First-principles data

Calculations on a (104̄) slab of monoclinic Sn₂GeO₆ (#14) with r2SCAN+rVV10 yield a surface energy of 1.6 J/m2.
With r²SCAN, we obtain for a (110) slab of orthorhombic CoCuAl₂ (#67) (spin polarization neglected) a surface energy of 1.7 J/m2.
Calculations on the (103) surface of Cd14TiTe16 (P-42m) with r2SCAN+rVV10 yield a surface energy of 0.4 J/m2.
With PBEsol, we obtain for a (210) slab of orthorhombic Hf₄CuAu₃ (#25) a surface energy of 1.9 J/m2.
Calculations on the (001) surface of KGd2H2S2 (I4/mmm) (another cut) with r²SCAN yield a surface energy of 0.5 J/m2.
Calculations on a (0001) slab of hexagonal SnTa₃S₆ (#193) with r²SCAN yield a surface energy of 0.2 J/m2.
Calculations on a (011̄1) slab of trigonal YCdAsSe (#156) with r2SCAN+rVV10 (remark: may be polar) yield a surface energy of 0.7 J/m2.
With r²SCAN, we obtain for a (110) slab of tetragonal V₃WRe₅Al (#99) a surface energy of 3.2 J/m2.
With r²SCAN, we obtain for a (011) slab of orthorhombic Zr₂Mn₂FeAl (#63) a surface energy of 2.0 J/m2.
With r2SCAN+rVV10, we obtain for the (010) surface of Ba5Bi2O2 (Pnma) (remark: may be polar) a surface energy of 0.5 J/m2.
With r²SCAN, we obtain for a (110) slab of russellite bismuth tungstate (remark: perhaps lowered by a distortion) a surface energy of 0.7 J/m2.
Calculations on the (011) surface of PdSn (Pnma) with r²SCAN yield a surface energy of 1.0 J/m2.
Calculations on a (011) slab of orthorhombic Ho₃Er₃Ta₄B₂₀ (#65) with r2SCAN+rVV10 yield a surface energy of 2.7 J/m2.
Calculations on a (021) slab of monoclinic Li₁₁Nb₃WO₁₅(O₂) (#8) with r²SCAN yield a surface energy of 0.6 J/m2.
With r²SCAN, we obtain for a (001) slab of tetragonal dititanium carbide (#141) a surface energy of 2.1 J/m2.
Calculations on a (021) slab of orthorhombic Nb₂Ni₅Cu (#25) (spin polarization neglected) with r²SCAN yield a surface energy of 2.5 J/m2.